Relaxed structures from a DFT study of the reaction Ti(NMe2)4 → Ti(NMe2)3* + NMe2* (dissociative adsorption) on bare Pt(111)

They can include metastable forms and reference structures, such as a clean host or a free molecule. Learned potentials proposed many of the starting structures, and made any amorphous part.

A slab (C8H24N4Pt64Ti), relaxed in r2SCAN+rVV10 with the first 32 atoms held:
101
Lattice="11.1024 0 0 -5.5512 9.615 0 0 0 25" pbc="T T F"
Pt 0 1.603 6
Pt 2.776 1.603 6
Pt 5.551 1.603 6
Pt 8.327 1.603 6
Pt -1.388 4.006 6
Pt 1.388 4.006 6
Pt 4.163 4.006 6
Pt 6.939 4.006 6
Pt -2.776 6.41 6
Pt 0 6.41 6
Pt 2.776 6.41 6
Pt 5.551 6.41 6
Pt -4.163 8.814 6
Pt -1.388 8.814 6
Pt 1.388 8.814 6
Pt 4.163 8.814 6
Pt 1.388 0.801 8.266
Pt 4.163 0.801 8.266
Pt 6.939 0.801 8.266
Pt 9.715 0.801 8.266
Pt 0 3.205 8.266
Pt 2.776 3.205 8.266
Pt 5.551 3.205 8.266
Pt 8.327 3.205 8.266
Pt -1.388 5.609 8.266
Pt 1.388 5.609 8.266
Pt 4.163 5.609 8.266
Pt 6.939 5.609 8.266
Pt -2.776 8.012 8.266
Pt 0 8.012 8.266
Pt 2.776 8.012 8.266
Pt 5.551 8.012 8.266
Pt 8.328 0.009 10.489
Pt -1.402 2.445 10.546
Pt 1.381 2.406 10.488
Pt 4.168 2.406 10.486
Pt 6.956 2.448 10.547
Pt -0.046 4.8 10.544
Pt 2.777 4.82 10.472
Pt 5.598 4.8 10.547
Pt -4.134 7.178 10.546
Pt -1.417 7.175 10.543
Pt 1.379 7.207 10.489
Pt 4.173 7.207 10.489
Pt -2.777 9.608 10.488
Pt 0.011 9.609 10.472
Pt 5.541 9.609 10.476
Pt 8.323 4.805 10.816
Pt 0.018 1.572 12.749
Pt 5.537 1.578 12.736
Pt 1.422 4.005 12.737
Pt 4.136 4.005 12.736
Pt -4.18 8.842 12.75
Pt -1.371 8.841 12.736
Pt 8.33 1.543 12.775
Pt 2.775 1.601 12.779
Pt 0.053 6.439 12.773
Pt 2.779 6.416 12.788
Pt 5.503 6.44 12.775
Pt 1.395 8.811 12.789
Pt 4.161 8.811 12.792
Pt -1.335 3.974 13.079
Pt 6.913 3.99 13.109
Pt -2.775 6.468 13.08
H 1.093 3.869 15.132
H -1.656 8.628 15.132
H 5.577 1.889 15.193
N -1.013 3.792 15.162
N 6.531 3.771 15.207
H 4.424 3.873 15.198
N -2.769 6.839 15.163
H 7.33 1.804 15.281
H 9.201 1.868 15.31
Ti 8.308 4.795 15.317
H 0.322 5.439 15.34
H 5.217 5.439 15.27
H 6.223 7.019 15.319
H -0.677 7.179 15.336
H -0.149 1.876 15.383
H -4.006 8.539 15.377
C 6.468 2.365 15.632
C 0.25 4.388 15.618
C 5.279 4.416 15.631
C -1.624 7.638 15.616
C -1.05 2.422 15.698
C -3.975 7.489 15.7
H 6.396 2.294 16.723
H 0.348 4.263 16.701
H 5.185 4.399 16.721
H -1.68 7.784 16.7
H -1.091 2.467 16.794
H -3.953 7.438 16.796
N 8.299 4.791 17.283
H -0.966 5.851 17.297
H 6.541 3.778 17.867
C -1.7 5.43 17.978
C 7.402 4.279 18.292
H -1.176 4.715 18.631
H -2.059 6.246 18.625
H 7.916 3.56 18.95
H 7.032 5.089 18.94

A slab (C8H24N4Pt64Ti), relaxed in r2SCAN+rVV10 with the first 32 atoms held:
101
Lattice="11.1024 0 0 -5.5512 9.615 0 0 0 25" pbc="T T F"
Pt 0 1.603 6
Pt 2.776 1.603 6
Pt 5.551 1.603 6
Pt 8.327 1.603 6
Pt -1.388 4.006 6
Pt 1.388 4.006 6
Pt 4.163 4.006 6
Pt 6.939 4.006 6
Pt -2.776 6.41 6
Pt 0 6.41 6
Pt 2.776 6.41 6
Pt 5.551 6.41 6
Pt -4.163 8.814 6
Pt -1.388 8.814 6
Pt 1.388 8.814 6
Pt 4.163 8.814 6
Pt 1.388 0.801 8.266
Pt 4.163 0.801 8.266
Pt 6.939 0.801 8.266
Pt 9.715 0.801 8.266
Pt 0 3.205 8.266
Pt 2.776 3.205 8.266
Pt 5.551 3.205 8.266
Pt 8.327 3.205 8.266
Pt -1.388 5.609 8.266
Pt 1.388 5.609 8.266
Pt 4.163 5.609 8.266
Pt 6.939 5.609 8.266
Pt -2.776 8.012 8.266
Pt 0 8.012 8.266
Pt 2.776 8.012 8.266
Pt 5.551 8.012 8.266
Pt -0.002 0.009 10.488
Pt 2.777 0.003 10.495
Pt 5.555 0.008 10.488
Pt 8.328 0.058 10.532
Pt 1.381 2.405 10.489
Pt 4.172 2.405 10.49
Pt -0.044 4.78 10.529
Pt 2.777 4.813 10.477
Pt 5.597 4.78 10.529
Pt -4.157 7.205 10.488
Pt -1.391 7.205 10.488
Pt 1.394 7.21 10.473
Pt 4.159 7.21 10.473
Pt 6.972 2.421 10.657
Pt 9.683 2.421 10.659
Pt 8.327 4.771 10.658
Pt 1.428 4.012 12.748
Pt 4.129 4.012 12.749
Pt 0.027 6.44 12.738
Pt 5.53 6.439 12.736
Pt 1.378 8.783 12.734
Pt 4.179 8.783 12.736
Pt 0.05 1.58 12.779
Pt 2.779 1.6 12.786
Pt 5.509 1.58 12.778
Pt 2.778 6.41 12.795
Pt -2.773 6.466 12.78
Pt -4.155 8.82 12.783
Pt -1.391 8.82 12.783
Pt 8.331 1.543 13.089
Pt -1.316 4.049 13.06
Pt 6.874 4.048 13.062
N -1.023 4.221 15.148
H -0.062 6.098 15.132
H 5.555 6.065 15.122
H 6.232 0.799 15.249
N 8.33 1.137 15.197
N 6.574 4.22 15.15
H 1.666 8.959 15.215
H 3.96 9.003 15.167
H 10.437 0.876 15.294
H 0.23 2.51 15.289
H 5.389 2.465 15.312
Ti 8.327 3.18 15.3
H -1.809 6.189 15.337
H 7.298 6.212 15.334
H 1.069 4.048 15.387
H 4.486 3.967 15.364
C 7.154 0.363 15.626
C 9.523 0.39 15.625
C -0.927 5.611 15.613
C 6.434 5.609 15.607
C 0.154 3.519 15.687
C 5.418 3.484 15.689
H 7.114 0.297 16.718
H 9.535 0.273 16.713
H -0.773 5.626 16.696
H 6.274 5.626 16.69
H 0.083 3.493 16.782
H 5.474 3.483 16.785
N 8.324 3.18 17.271
H -2.807 5.301 17.295
H 8.357 1.149 17.854
C 8.3 4.451 17.972
C 8.329 2.145 18.279
H 7.409 4.532 18.615
H -1.927 4.556 18.632
H 7.433 2.21 18.917
H 9.199 2.248 18.947

A slab (C8H24N4Pt64Ti), relaxed in r2SCAN+rVV10 with the first 32 atoms held:
101
Lattice="11.1024 0 0 -5.5512 9.615 0 0 0 25" pbc="T T F"
Pt 0 1.603 6
Pt 2.776 1.603 6
Pt 5.551 1.603 6
Pt 8.327 1.603 6
Pt -1.388 4.006 6
Pt 1.388 4.006 6
Pt 4.163 4.006 6
Pt 6.939 4.006 6
Pt -2.776 6.41 6
Pt 0 6.41 6
Pt 2.776 6.41 6
Pt 5.551 6.41 6
Pt -4.163 8.814 6
Pt -1.388 8.814 6
Pt 1.388 8.814 6
Pt 4.163 8.814 6
Pt 1.388 0.801 8.266
Pt 4.163 0.801 8.266
Pt 6.939 0.801 8.266
Pt 9.715 0.801 8.266
Pt 0 3.205 8.266
Pt 2.776 3.205 8.266
Pt 5.551 3.205 8.266
Pt 8.327 3.205 8.266
Pt -1.388 5.609 8.266
Pt 1.388 5.609 8.266
Pt 4.163 5.609 8.266
Pt 6.939 5.609 8.266
Pt -2.776 8.012 8.266
Pt 0 8.012 8.266
Pt 2.776 8.012 8.266
Pt 5.551 8.012 8.266
Pt 1.391 2.403 10.494
Pt 9.712 2.403 10.493
Pt 0 4.81 10.501
Pt 2.793 4.791 10.51
Pt 8.31 4.792 10.512
Pt -1.389 7.213 10.489
Pt 1.39 7.212 10.489
Pt -5.55 9.614 10.502
Pt -2.775 9.609 10.496
Pt 2.775 9.61 10.496
Pt 5.551 0.039 10.555
Pt 4.184 2.409 10.556
Pt 6.92 2.409 10.552
Pt 5.552 4.812 10.571
Pt 4.184 7.19 10.551
Pt 6.917 7.189 10.553
Pt 0.002 1.606 12.79
Pt 2.753 1.606 12.767
Pt 8.352 1.611 12.766
Pt -1.384 4.003 12.778
Pt 1.389 4.004 12.78
Pt -2.741 6.402 12.77
Pt 0 6.405 12.794
Pt 2.742 6.397 12.769
Pt -4.158 8.823 12.777
Pt -1.393 8.796 12.781
Pt 1.394 8.795 12.778
Pt 4.162 8.824 12.772
Pt 4.155 4.009 12.89
Pt 6.948 4.004 12.887
Pt 5.55 1.6 12.983
Pt 5.556 6.4 12.984
N 5.571 1.737 15.056
H 2.552 3.285 15.128
H -2.551 4.727 15.112
N 5.532 6.268 15.057
H 3.484 1.395 15.235
H -3.485 6.616 15.235
H 6.823 0.036 15.269
H 7.679 1.597 15.25
Ti 5.553 4.002 15.259
H 3.424 6.403 15.252
H 4.275 7.967 15.266
H -4.492 8.055 15.448
H -1.064 9.567 15.445
C 4.425 1.031 15.646
C 6.775 1.087 15.591
C 4.326 6.917 15.591
C 6.676 6.976 15.648
C 2.655 3.7 16.132
C 8.456 4.307 16.116
H 9.096 3.412 16.154
H 2.016 4.595 16.18
N 4.032 4.037 16.433
N 7.08 3.968 16.424
H 6.735 1.103 16.686
H 4.43 1.194 16.733
H 6.673 6.812 16.734
H 4.366 6.903 16.686
H -2.249 5.035 16.839
H 2.262 2.969 16.855
C 7.013 3.418 17.766
C 4.109 4.588 17.774
H 7.789 2.654 17.903
H 3.333 5.352 17.916
H 6.047 2.956 17.97
H 5.076 5.05 17.971
H 3.936 3.811 18.534
H 7.192 4.196 18.524

A slab (C8H24N4Pt64Ti), relaxed in r2SCAN+rVV10 with the first 32 atoms held:
101
Lattice="11.1024 0 0 -5.5512 9.615 0 0 0 25" pbc="T T F"
Pt 0 1.602 6
Pt 2.776 1.602 6
Pt 5.551 1.602 6
Pt 8.327 1.602 6
Pt -1.388 4.006 6
Pt 1.388 4.006 6
Pt 4.163 4.006 6
Pt 6.939 4.006 6
Pt -2.776 6.41 6
Pt 0 6.41 6
Pt 2.776 6.41 6
Pt 5.551 6.41 6
Pt -4.163 8.814 6
Pt -1.388 8.814 6
Pt 1.388 8.814 6
Pt 4.163 8.814 6
Pt 1.388 0.801 8.266
Pt 4.163 0.801 8.266
Pt 6.939 0.801 8.266
Pt 9.715 0.801 8.266
Pt 0 3.205 8.266
Pt 2.776 3.205 8.266
Pt 5.551 3.205 8.266
Pt 8.327 3.205 8.266
Pt -1.388 5.609 8.266
Pt 1.388 5.609 8.266
Pt 4.163 5.609 8.266
Pt 6.939 5.609 8.266
Pt -2.776 8.012 8.266
Pt 0 8.012 8.266
Pt 2.776 8.012 8.266
Pt 5.551 8.012 8.266
Pt 5.55 0.009 10.489
Pt 1.395 2.406 10.487
Pt 4.177 2.445 10.546
Pt 6.923 2.447 10.546
Pt 9.711 2.406 10.485
Pt -0.001 4.82 10.472
Pt 2.821 4.8 10.543
Pt 8.281 4.8 10.546
Pt -1.396 7.207 10.489
Pt 1.396 7.206 10.489
Pt 4.192 7.175 10.543
Pt 6.91 7.178 10.546
Pt -2.766 9.609 10.476
Pt 2.765 9.609 10.472
Pt 5.553 9.607 10.487
Pt 5.555 4.806 10.815
Pt 2.759 1.573 12.749
Pt 8.342 1.579 12.735
Pt -1.36 4.005 12.734
Pt 1.355 4.005 12.736
Pt -4.146 8.843 12.75
Pt 4.148 8.842 12.736
Pt 5.549 1.544 12.774
Pt 0.002 1.602 12.778
Pt -2.727 6.441 12.775
Pt -0.002 6.416 12.788
Pt 2.724 6.44 12.773
Pt -1.384 8.812 12.79
Pt 1.381 8.812 12.788
Pt 4.111 3.975 13.077
Pt 6.967 3.99 13.105
Pt 5.552 6.469 13.077
H 1.683 3.876 15.132
H 4.429 8.628 15.129
H 8.303 1.892 15.196
N 3.79 3.793 15.16
N 7.346 3.772 15.204
H -1.649 3.872 15.205
N 5.545 6.839 15.16
H 6.549 1.804 15.273
H 4.673 1.867 15.304
Ti 5.57 4.795 15.315
H -2.442 5.439 15.266
H 2.459 5.442 15.342
H -3.447 7.023 15.311
H 3.452 7.177 15.338
H 2.921 1.88 15.385
H -4.324 8.541 15.381
C 7.408 2.366 15.63
C -2.506 4.417 15.631
C 2.529 4.391 15.618
C 4.4 7.638 15.615
C 3.825 2.423 15.696
C 6.752 7.489 15.697
H 7.473 2.293 16.721
H 2.432 4.265 16.701
H -2.417 4.406 16.722
H 4.459 7.785 16.698
H 3.872 2.467 16.791
H 6.732 7.431 16.792
N 5.575 4.794 17.282
H 3.74 5.857 17.3
H 7.329 3.77 17.865
C 4.476 5.437 17.979
C 6.475 4.283 18.29
H 3.954 4.723 18.637
H 4.84 6.253 18.624
H 6.857 5.095 18.928
H 5.959 3.575 18.957

A slab (C8H24N4Pt64Ti), relaxed in r2SCAN+rVV10 with the first 32 atoms held:
101
Lattice="11.1024 0 0 -5.5512 9.615 0 0 0 25" pbc="T T F"
Pt 0 1.603 6
Pt 2.776 1.603 6
Pt 5.551 1.603 6
Pt 8.327 1.603 6
Pt -1.388 4.006 6
Pt 1.388 4.006 6
Pt 4.163 4.006 6
Pt 6.939 4.006 6
Pt -2.776 6.41 6
Pt 0 6.41 6
Pt 2.776 6.41 6
Pt 5.551 6.41 6
Pt -4.163 8.814 6
Pt -1.388 8.814 6
Pt 1.388 8.814 6
Pt 4.163 8.814 6
Pt 1.388 0.801 8.266
Pt 4.163 0.801 8.266
Pt 6.939 0.801 8.266
Pt 9.715 0.801 8.266
Pt 0 3.205 8.266
Pt 2.776 3.205 8.266
Pt 5.551 3.205 8.266
Pt 8.327 3.205 8.266
Pt -1.388 5.609 8.266
Pt 1.388 5.609 8.266
Pt 4.163 5.609 8.266
Pt 6.939 5.609 8.266
Pt -2.776 8.012 8.266
Pt 0 8.012 8.266
Pt 2.776 8.012 8.266
Pt 5.551 8.012 8.266
Pt 2.762 0.016 10.493
Pt 5.529 0.002 10.477
Pt 1.381 2.411 10.486
Pt 6.92 2.424 10.512
Pt 9.699 2.399 10.503
Pt 4.14 2.455 10.507
Pt 0.014 4.825 10.463
Pt 8.295 4.821 10.512
Pt -1.404 7.227 10.474
Pt 1.434 7.211 10.523
Pt 6.89 7.204 10.542
Pt 5.533 9.604 10.492
Pt 8.309 0.055 10.568
Pt 2.811 4.833 10.566
Pt 4.161 7.176 10.63
Pt 5.587 4.803 10.704
Pt 5.428 1.57 12.717
Pt -1.35 4.06 12.674
Pt -0.072 6.453 12.746
Pt -0.013 1.609 12.771
Pt 2.725 1.605 12.815
Pt 1.359 3.983 12.755
Pt -2.763 6.443 12.772
Pt -1.446 8.829 12.809
Pt 1.299 8.827 12.772
Pt 4.137 8.849 12.783
Pt -4.171 8.863 12.777
Pt 8.271 1.568 12.891
Pt 6.902 3.932 12.968
Pt 4.099 3.968 12.968
Pt 2.643 6.452 13.004
Pt 5.621 6.464 13.032
N 7.735 2.697 14.56
H -1.585 3.839 14.815
H 5.929 1.635 14.93
Ti 4.121 5.338 14.965
N 2.386 6.378 15.138
H 1.368 4.513 15.234
N 5.716 6.594 15.182
H 4.903 8.549 15.231
H 0.321 5.941 15.333
C 8.852 3.172 15.387
H -3.294 6.358 15.418
H 2.974 8.397 15.364
C 6.786 2.049 15.476
H 3.422 2.372 15.54
H 6.868 4.864 15.49
H -4.467 8.46 15.524
C 1.293 5.528 15.638
H 1.25 8.098 15.568
H 9.443 2.319 15.737
C 5.678 7.958 15.717
C 6.87 5.912 15.778
C 2.251 7.694 15.769
H 7.289 1.235 16.012
H 6.413 2.785 16.199
H 8.47 3.723 16.256
C 3.551 2.791 16.542
N 4.037 4.151 16.462
H 1.347 5.489 16.734
H 5.508 7.925 16.803
H 6.823 6.001 16.871
H 2.382 7.598 16.857
H 4.25 2.149 17.099
H 2.581 2.748 17.061
H 4.525 5.799 17.681
C 4.242 4.743 17.766
H 5.044 4.234 18.322
H 3.332 4.692 18.382

A slab (C8H24N4Pt64Ti), relaxed in r2SCAN+rVV10 with the first 32 atoms held:
101
Lattice="11.1024 0 0 -5.5512 9.615 0 0 0 25" pbc="T T F"
Pt 0 1.603 6
Pt 2.776 1.603 6
Pt 5.551 1.603 6
Pt 8.327 1.603 6
Pt -1.388 4.006 6
Pt 1.388 4.006 6
Pt 4.163 4.006 6
Pt 6.939 4.006 6
Pt -2.776 6.41 6
Pt 0 6.41 6
Pt 2.776 6.41 6
Pt 5.551 6.41 6
Pt -4.163 8.814 6
Pt -1.388 8.814 6
Pt 1.388 8.814 6
Pt 4.163 8.814 6
Pt 1.388 0.801 8.266
Pt 4.163 0.801 8.266
Pt 6.939 0.801 8.266
Pt 9.715 0.801 8.266
Pt 0 3.205 8.266
Pt 2.776 3.205 8.266
Pt 5.551 3.205 8.266
Pt 8.327 3.205 8.266
Pt -1.388 5.609 8.266
Pt 1.388 5.609 8.266
Pt 4.163 5.609 8.266
Pt 6.939 5.609 8.266
Pt -2.776 8.012 8.266
Pt 0 8.012 8.266
Pt 2.776 8.012 8.266
Pt 5.551 8.012 8.266
Pt 1.373 2.391 10.473
Pt 4.2 2.389 10.516
Pt 9.675 2.379 10.531
Pt -0.025 4.792 10.49
Pt 2.763 4.78 10.47
Pt 8.292 4.769 10.522
Pt -1.4 7.195 10.489
Pt 1.36 7.221 10.481
Pt 4.145 7.2 10.508
Pt 6.928 7.182 10.506
Pt -2.764 9.607 10.463
Pt 5.525 9.594 10.511
Pt 5.574 0.025 10.562
Pt 6.938 2.372 10.642
Pt 5.558 4.835 10.59
Pt 2.813 9.605 10.707
Pt 2.716 1.584 12.742
Pt 2.653 6.324 12.712
Pt -4.113 8.815 12.681
Pt 0.01 1.574 12.755
Pt -1.406 3.998 12.77
Pt 1.335 3.961 12.783
Pt 4.092 3.983 12.757
Pt -2.78 6.378 12.799
Pt -0.055 6.36 12.808
Pt -1.418 8.742 12.774
Pt 6.918 4.036 12.928
Pt 5.506 6.359 12.903
Pt 1.308 8.713 12.85
Pt 5.446 1.537 12.989
Pt 8.384 1.5 13.042
Pt 4.108 8.682 12.959
N 4.921 7.51 14.558
H -4.503 8.802 14.8
H 3.176 6.353 14.93
Ti 6.848 2.759 14.956
N 8.559 1.719 15.146
N 5.178 1.627 15.153
H -1.352 3.473 15.212
H 3.102 2.056 15.268
H 4.145 3.483 15.261
H -0.457 1.96 15.408
C 5.993 8.087 15.379
H 0.236 9.225 15.362
H 2.189 9.409 15.445
C 4.023 6.791 15.473
H -1.492 9.5 15.532
C 4.06 2.456 15.632
C -1.395 2.475 15.658
H 7.954 5.437 15.684
H 6.649 7.296 15.744
C 5.049 0.301 15.763
C 8.456 0.472 15.905
H 3.876 9.591 15.909
H 4.581 5.984 15.965
H 3.637 7.474 16.238
H 5.566 8.619 16.238
N 6.969 3.804 16.563
H 4.056 2.461 16.729
H 9.616 2.565 16.748
C 7.702 5.046 16.675
H 5.151 0.377 16.856
H 8.17 0.688 16.945
H -2.464 4.912 17.238
H 7.109 5.802 17.211
H 6.125 2.3 17.769
C 6.604 3.28 17.859
H 5.902 3.947 18.382
H 7.485 3.163 18.508

A slab (C8H24N4Pt64Ti), relaxed in r2SCAN+rVV10 with the first 32 atoms held:
101
Lattice="11.1024 0 0 -5.5512 9.615 0 0 0 25" pbc="T T F"
Pt 0 1.602 6
Pt 2.776 1.602 6
Pt 5.551 1.602 6
Pt 8.327 1.602 6
Pt -1.388 4.006 6
Pt 1.388 4.006 6
Pt 4.163 4.006 6
Pt 6.939 4.006 6
Pt -2.776 6.41 6
Pt 0 6.41 6
Pt 2.776 6.41 6
Pt 5.551 6.41 6
Pt -4.163 8.814 6
Pt -1.388 8.814 6
Pt 1.388 8.814 6
Pt 4.163 8.814 6
Pt 1.388 0.801 8.266
Pt 4.163 0.801 8.266
Pt 6.939 0.801 8.266
Pt 9.715 0.801 8.266
Pt 0 3.205 8.266
Pt 2.776 3.205 8.266
Pt 5.551 3.205 8.266
Pt 8.327 3.205 8.266
Pt -1.388 5.609 8.266
Pt 1.388 5.609 8.266
Pt 4.163 5.609 8.266
Pt 6.939 5.609 8.266
Pt -2.776 8.012 8.266
Pt 0 8.012 8.266
Pt 2.776 8.012 8.266
Pt 5.551 8.012 8.266
Pt 0.02 0.004 10.492
Pt 2.786 0.004 10.486
Pt 8.348 0.006 10.473
Pt -1.369 2.449 10.54
Pt 1.388 2.426 10.491
Pt 4.168 2.421 10.503
Pt 6.967 2.425 10.512
Pt 5.578 4.814 10.511
Pt -4.107 7.207 10.506
Pt 1.363 7.172 10.523
Pt 4.175 7.229 10.477
Pt 0.009 9.595 10.463
Pt -0.03 4.828 10.63
Pt 2.833 4.796 10.568
Pt -1.383 7.169 10.566
Pt 8.306 4.78 10.704
Pt 5.581 1.544 12.673
Pt 5.585 6.534 12.715
Pt 1.463 8.857 12.747
Pt 0.048 1.588 12.774
Pt 2.79 1.614 12.77
Pt 8.35 1.577 12.771
Pt 1.43 4.016 12.782
Pt 2.83 6.483 12.77
Pt -4.135 8.858 12.812
Pt -1.393 8.854 12.755
Pt 4.205 8.859 12.808
Pt 4.16 4.075 12.892
Pt -1.377 3.922 13.03
Pt 6.892 4.075 12.968
Pt -2.778 6.486 12.967
Pt 0.102 6.508 13.005
N 5.407 3.975 14.56
H 5.504 1.86 14.817
H 5.394 6.07 14.93
Ti -1.602 5.779 14.965
N 0.163 6.766 15.138
H 0.786 3.493 15.228
N -1.313 3.773 15.183
H -0.945 8.578 15.234
H 0.814 8.773 15.336
H 8.526 2.085 15.411
C 5.258 2.771 15.388
H 1.616 5.247 15.368
H -0.162 2.04 15.522
H 7.715 3.653 15.501
C 5.321 5.121 15.475
H -3.791 7.884 15.538
H 2.221 6.889 15.567
C -0.029 8.137 15.639
H 4.223 2.686 15.734
C -0.115 3.12 15.715
C 8.619 3.117 15.779
C 1.37 6.225 15.771
H 4.364 5.095 16.01
H 6.145 5.074 16.198
H 5.924 2.826 16.257
N -2.583 6.444 16.467
C -3.51 7.551 16.541
H -0.093 8.108 16.735
H -0.055 3.282 16.802
H 8.725 3.102 16.872
H 1.221 6.164 16.858
H 6.676 7.268 17.081
H -3.065 8.404 17.077
H -1.428 5.178 17.694
C -2.193 5.96 17.773
H -3.046 5.531 18.32
H -1.777 6.766 18.395
